Calculated properties

Compound, Case, Method, Remark, Result
"Si:HfO2, monoclinic P21/c, with Si on 6.25% of cation sites and uncompensated V_O on 1.56% of O sites", "zero external stress, random alloy modelled by one Hf30Si2O63 SQS", r²SCAN+rVV10, not checked against measurements, energy relative to the polar o-phase (Pca2_1) -46.2 meV per formula unit
neutral loss of CF3 on electron ionization of gaseous AsH(CF3) (products: AsH⁺ + CF3 + 2 e⁻), -, CCSD(T)//ωB97X-D3(BJ), not checked against measurements, thermochemical onset at 0 K 12.01 eV
HF-mediated Si–N bond cleavage in the Si(NH2)2F-NHSiH3 cluster model of SiN_x in water, "1 M etchant, 6 more waters treated explicitly, associative channel", r²SCAN-D4/SMD//B3LYP-D4, this method missed its lab check, Gibbs free energy change from the separated reactants to the product complex at 25 °C -106.6 kJ/mol
amorphous In-Ga-Zn oxide (In:Ga:Zn = 3:1:1), "In atom (bonded to 5 O; 3.49 Å from the defect) at an O vacancy holding one H (charge -1; as H on metal; the missing O was bonded to 2 In and 1 Zn; nearest metals Ga at 1.1 Å, Zn at 1.8 Å, Zn at 2.0 Å, In at 3.3 Å and Zn at 3.4 Å)", HSE06 on r²SCAN geometries, "such values missed their lab check, which had only other elements; a learned potential made the glass; it may ionize in a larger cell; metals trap two of the electrons, and in HSE06 such forms are almost never as stable as charge +1", ¹¹⁵In quadrupolar coupling constant C_Q 149 MHz